Calculated properties

gaseous AsMe2F was studied in PBE0-D3(BJ), where its distance from the central As to the ligand C atom equals 1.950 Å, its distance from the central As to the ligand F atom equals 1.765 Å, its q_IAO of the central As equals 0.91 e and its net atomic charge of the central arsenic atom by Bader partitioning equals 1.28 e.
gaseous As(iPr)Cl2⁺ (doublet, cation of: dichloro(isopropyl)arsine) was studied in ωB97X-D3(BJ), where its As–C distance (center to ligand) equals 2.007 Å, its As–Cl distance (center to ligand) equals 2.086 Å, its minimum C-As-Cl angle equals 108 degrees, its max. bond angle C-As-Cl equals 110 degrees and its angle Cl-As-Cl equals 106 degrees.
Within ωB97X-D3(BJ), gaseous As(CF3)2⁻ (singlet, anion of: bis(trifluoromethyl)arsenic) is found to have an As–C distance (center to ligand) of 1.991 Å and an angle C-As-C of 94 degrees.
Within ωB97X-D3(BJ), gaseous As(vinyl)3 (name: trivinylarsine) is found to have an As–C distance (center to ligand) of 1.940 Å, a smallest C–As–C bond angle of 96 degrees and a maximum bond angle θ(C-As-C) of 98 degrees.